Simulation summary

Within PBEsol, Ba1 P2 Zn2 (P3̄m1) is found to have a mass density of 5.130 g/cc, a nearest-neighbor distance averaged over all atoms of 2.597 Å, a length of lattice vector a of 4.100 Å, a c of 7.340 Å and an average distance from the P site to its 4 nearest neighbors of 2.464 Å. Within PET-OMat-S (machine-learned potential), Al3 Ga3 Mn2 (C222) (ε_biax = +1.2% in the (001) plane) is found to have an E_strain of 2.709 meV per atom and an avg. in-plane stress (+ = tension) of 2.386 GPa. Within AK13, Ga4 S1 Se3 (P6₃mc) (at 3 GPa) is found to have an electron band mass of 0.55 m₀. Fe1 Lu1 Zn4 (F4̄3m) was studied in PET-OMat-S (machine-learned potential), where its bulk modulus B equals 90 GPa. C1 Fe3 Li1 (Pm3̄m) was studied in LDA, where its calculated E_gap equals 0.00 eV. Co1 Cu1 Ru2 W4 (Amm2) was studied in r2SCAN, where its average volume per atom equals 14.1 A^3/atom. ZrNb3Si2 (Fmm2) (+2% biaxial strain in the (010) plane, other dimensions held) was studied in r2SCAN, where its N(E) within ~0.2 eV of EF equals 0.651 states/eV per atom, its E_strain equals 16.32 meV per atom and its avg. in-plane stress (+ = tension) equals 7.758 GPa. Within WC, AlMn (P4/mmm) (remark: not the ground state) is found to have a N(E) within ~0.4 eV of EF of 1.379 states/eV per atom and a largest atomic spin magnetic moment of 1.635 Bohr magnetons. In the lab, AlMn (τ, P4/mmm) shows an ordered moment of 1.94 μB (for Mn).